First-principles data

NbSn$_2$Se$_2$S$_4$ [C2/m] by r2SCAN+D3(BJ)-ATM => calculated bandgap 0.00 eV
Sr2Ir4InGe3 [P-4m2] by PET-OMat-S (machine-learned potential) => atomic volume 20.0 A^3/atom
ordered Hf$_{0.5}$Zr$_{0.5}$SSe [P2/m] by r2SCAN+D3(BJ) => bulk elastic modulus 37 GPa
PtGe$_4$S$_2$Te$_3$ [Cm] by HSE06 (remark: doubtful: it includes the strain energy of another functional's geometry) => E$_{form}$ -0.01 eV/atom
HNiS2 [Pmn21] by BEEF-vdW (remark: doubtful: it includes the strain energy of another functional's geometry) => E$_{form}$ -0.22 eV/atom
Sc$_3$HfN$_4$ [Cmmm], -1% [001] uniaxial strain by HSE06 => density of states N(E) averaged over approximately E$_F$ ± 0.2 eV 0.114 states/eV per atom
ordered Zn$_{0.2}$Hg$_{0.8}$Se$_{0.4}$Te$_{0.6}$ [C2/m] by SevenNet-0 (machine-learned potential) => lowest Γ-point phonon frequency excluding acoustic modes (imaginary reported as negative) -87.26 1/cm
Ti$_5$Cd$_3$ [Cmmm], at the lattice parameters of Ti$_5$In$_3$ by PBEsol (remark: doubtful: the average over energy may be far from the value at the Fermi level itself, and can even change the other way) => density of states N(E) averaged over approximately E$_F$ ± 0.2 eV 1.278 states/eV per atom
hexagonal lithium peroxide [P6$_3$/mmc], +0.75% [1-100] uniaxial strain by TASK => lowest photon energy hν with α ≥ 10 μm⁻¹ 5.796 eV, reflectivity at 589 nm 5.320 %, index of refraction at 589 nm 1.600, extinction coefficient κ (λ = 589 nm) 0.000, index of refraction at 193 nm 1.809, extinction coefficient κ (λ = 193 nm) 0.629
TlNO2 [P3121], +1.2% biaxial strain in the (0001) plane by r2SCAN => atomic volume 16.5 A^3/atom
CdCr$_2$SnO$_6$ [R3] by PBEsol => atomic volume 10.9 A^3/atom
cubic perovskite cesium manganese chloride, under biaxial strain of -1.5% in the (001) plane by HSE06 => highest spin moment of any atom 4.517 μB